First-principles data

Pt (Fm-3m)
functional: DFT-LDA
C<sub>44</sub>: 80.52 GPa
experimental value: C44 = 76 GPa (fcc)

Zr2V3Mn (R-3m)
functional: MACE-MPA-0 (machine-learned potential)
C<sub>44</sub>: 37.37 GPa
ν<sub>VRH</sub>: 0.365
longitudinal sound velocity v<sub>l</sub> (polycrystalline): 5.323 km/s
transverse sound velocity v<sub>t</sub> of the polycrystalline aggregate: 2.457 km/s
Debye temperature from elastic constants: 327.0 K

Ta5Co11 (P4mm)
functional: MACE-MPA-0 (machine-learned potential)
C<sub>44</sub>: 106.6 GPa
ν<sub>VRH</sub>: 0.335
longitudinal sound velocity v<sub>l</sub> (polycrystalline): 4.994 km/s
transverse sound velocity v<sub>t</sub> of the polycrystalline aggregate: 2.488 km/s
Debye temperature from elastic constants: 355.6 K

MoGeC<sub>2</sub> (P3m1, trigonal)
functional: PET-OMAD-S (machine-learned potential)
C<sub>44</sub>: 16.07 GPa

Ru (Fm-3m)
functional: GGA-PBEsol
C<sub>44</sub>: 272.2 GPa
ν<sub>VRH</sub>: 0.252
longitudinal sound velocity v<sub>l</sub> (polycrystalline): 7.048 km/s
transverse sound velocity v<sub>t</sub> of the polycrystalline aggregate: 4.057 km/s
Debye temperature from elastic constants: 562.6 K
experimental value: Ru (A3, P63/mmc): Debye temperature = 580 K; Ru (P63/mmc): longitudinal speed of sound = 6530 m/s; Ru (hcp, P63/mmc): Poisson's ratio = 0.25 (298 K, annealed), transverse speed of sound = 3740 m/s, or 3.74 km/s

Cs<sub>4</sub>IrPtF<sub>12</sub> (P-3m1, trigonal)
functional: SevenNet-l3i5 (machine-learned potential)
C<sub>44</sub>: 3.82 GPa

YSc<sub>2</sub>N<sub>3</sub> (P-3m1, trigonal)
functional: MACE-MPA-0 (machine-learned potential)
C<sub>44</sub>: 145.6 GPa
ν<sub>VRH</sub>: 0.191
longitudinal sound velocity v<sub>l</sub> (polycrystalline): 8.878 km/s
transverse sound velocity v<sub>t</sub> of the polycrystalline aggregate: 5.488 km/s
Debye temperature from elastic constants: 773.8 K

InGaAlP<sub>3</sub> (P3m1, trigonal)
functional: PET-OMAD-S (machine-learned potential)
C<sub>44</sub>: 31.26 GPa